HSE06 predicts that orthorhombic HfTiC2 in Pmmn, orthorhombic (lattice parameters set to HfZrC2 values) has an average DOS within approximately ±0.2 eV of the Fermi level of 0.088 states/eV per atom. r2SCAN predicts that tetragonal TiNb2Mn3 in P4/mmm, tetragonal has an average DOS within approximately ±0.2 eV of the Fermi level of 0.526 states/eV per atom, a spin polarization near the Fermi level of -47.35 % and a largest local spin magnetic moment μ_spin of 0.515 Bohr magnetons. HSE12s gives hexagonal NbIrZn in P-62m, hexagonal an average DOS within approximately ±0.2 eV of the Fermi level of 0.652 states/eV per atom. MS-B86bl predicts that tetragonal ZrV2N in P4/nmm, tetragonal (lattice parameters set to ZrTa2N values) has an average DOS within approximately ±0.2 eV of the Fermi level of 0.932 states/eV per atom. r2SCAN gives monoclinic Ba2MgIn3 in Cm, monoclinic (1.5 GPa) an average DOS within approximately ±0.2 eV of the Fermi level of 0.486 states/eV per atom. HSE06 predicts that BaLaZn2Sn2 in P-3m1 has an average DOS within approximately ±0.2 eV of the Fermi level of 0.395 states/eV per atom, a polycrystalline shear modulus in the Voigt-Reuss-Hill approximation of 33.70 GPa, a polycrystalline Young's modulus (Hill) of 81.97 GPa, an elastic modulus C11 of 110.0 GPa, an elastic modulus C12 of 19.85 GPa and an elastic modulus C13 of 29.96 GPa. v2-sregTM gives tetragonal LaNi2P2 in I4/mmm, tetragonal ((001) in-plane biaxial strain of +2%) an average DOS within approximately ±0.2 eV of the Fermi level of 0.401 states/eV per atom. r2SCAN predicts that cubic FeGa in Pm-3m, cubic has an average DOS within approximately ±0.2 eV of the Fermi level of 0.981 states/eV per atom, an average electron speed at the Fermi level of 3.672 10⁵ m/s, a spin polarization near the Fermi level of -72.78 % and a largest local spin magnetic moment μ_spin of 2.459 Bohr magnetons.